Computed values

Calculations on tricarbonyl(trimethylenemethane)ruthenium adsorbed on a full inhibitor layer of 1-hexene (bound by BuCHCH2 → C6H11* + ½ H2; 2.7 per nm²) on bare Cu(111) (1.48 nm² cell) with r²SCAN+rVV10 (remark: not checked against measurements) yield an energy change on adsorption of the intact molecule (negative if bound) of -0.75 eV.

Calculations on the reaction Hf(NMe2)4 → C8H23HfN4* + H* (by C-H scission, on the surface's metal atoms; Hf(NMe2)4 = tetrakis(dimethylamido)hafnium) at a full inhibitor layer of ethanol (bound by EtOH → C2H5O* + ½ H2; 7.8 per nm²), less one molecule per cell, on bare cubic TaN(100), distorted (1.54 nm² cell, gas at 10 Pa) with transition-state theory on rev-vdW-DF2//r²SCAN+rVV10 (remark: not checked against measurements; a product has no bond to the surface, and might desorb; its electronic state is in doubt; the ideal slab's distortion is peculiar to this cell; with estimated vibrations) yield a log10 of the back-reaction rate constant in s⁻¹ at 250 °C of 1.5.

Calculations on the reaction MoCl5 → MoCl4* + Cl* at a full inhibitor layer of aniline (bound by aniline + OH* → C6H6N* + H2O; 3.3 per nm²), less one molecule per cell, on hydroxylated hexagonal La2O3(0001), with 10.0 OH per nm² (1.20 nm² cell) with HSE06-D3(BJ)//r²SCAN+rVV10 (remark: not checked against measurements; a surface atom is drawn up, over an unknown barrier; from a constrained structure, not a true saddle; other bonds change too; the slab has a lower form; the surface has many forms, and lower ones may exist) yield an apparent activation energy relative to the separated reactants of -3.28 eV and a change in transition-state energy on inhibition, inhibited minus uninhibited, most favourable site on each surface of 1.34 eV.

With r²SCAN+rVV10, we obtain for the reaction [C4H9O3P]* + MoCl5 → Cl* + [C4H9O3P]MoCl4* at a full inhibitor layer of butylphosphonic acid (bound by BuPO3H2 → PC4H10O3* + H*; 2.8 per nm²), less one molecule per cell, on (0001) surface of wurtzite CoO bearing 5.7 bridging OH groups per square nanometre, representing cobalt native oxide (slab cell with a surface area of 1.40 nm²) (remark: not checked against measurements; a lower path may exist; from a constrained structure, not a true saddle; its electronic state is in doubt; the reference layer relaxed to a lower form; the top may be a constrained point on the way into the layer) an apparent activation energy relative to the separated reactants of -1.01 eV.

With optB88-vdW//r²SCAN+rVV10, we obtain for the reaction [C5H7O2]* + Mo(C6H6)2 → [C5H7O2]Mo(C6H6)* + C6H6 at a full inhibitor layer of acetylacetone (enol) (bound by Hacac → C5H7O2* + ½ H2; 3.4 per nm²), less one molecule per cell, on TiN (100), bare (slab cell with a surface area of 1.78 nm²) (remark: not checked against measurements; its electronic state is in doubt; the top may be a constrained point on the way into the layer) an energy barrier with respect to the adsorbed state of 1.26 eV.

With transition-state theory on HSE06-D3(BJ)//r²SCAN+rVV10, we obtain for the reaction C4H10O3P* + H* → BuPO3H2 at a full inhibitor layer of butylphosphonic acid (bound by BuPO3H2 + OH* → PC4H10O3* + H2O; 1.4 per nm²) on amorphous WO3 with 4.1 OH per nm² (a model of tungsten's native oxide) (1.46 nm² cell) (remark: r2SCAN+rVV10 missed its lab check on layers' densities and losses; one patch of a glass that a learned potential made; the reference surface relaxed to a lower form) a log₁₀ of the net reaction rate per surface site (s⁻¹) at 150 °C, side reactions ignored of -9.3, a log₁₀ of the net reaction rate per surface site (s⁻¹) at 250 °C, side reactions ignored of -3.5, a log₁₀ of the net reaction rate per surface site (s⁻¹) at 350 °C, side reactions ignored of 0.4 and a log₁₀ of the net reaction rate per surface site (s⁻¹) at 450 °C, side reactions ignored of 3.2.

With transition-state theory on optB88-vdW//r²SCAN+rVV10, we obtain for tricarbonyl(2,3-dimethylbutadiene)ruthenium adsorbed on amorphous InGaZnO4 film surface with an areal OH density of 6.9/nm² (10 Pa gas pressure, 1.16 nm² cell) (remark: not checked against measurements; one patch of a glass that a learned potential made; the slab has a lower form) a log₁₀ of the equilibrium fractional surface coverage of the undissociated molecule at 250 °C, reactions excluded of -5.1.

Calculations on bis(ethylcyclopentadienyl)ruthenium adsorbed on a full inhibitor layer of 3-hexyne (bound by hexyne + H* → C6H11*; 2.7 per nm²), less one molecule per cell, on amorphous MoO3 with 4.1 OH/nm² (model of the native oxide on Mo) (slab cell with a surface area of 1.46 nm²) with transition-state theory on rev-vdW-DF2//r²SCAN+rVV10 (remark: not checked against measurements; one patch of a glass that a learned potential made; with estimated vibrations) yield an E_a(molecular desorption, 250 °C) in the Arrhenius rate law of 0.62 eV, a log10[k_des,mol (s⁻¹)] at 150 °C of 10.9 and a log10[k_des,mol (s⁻¹)] at 250 °C of 12.3.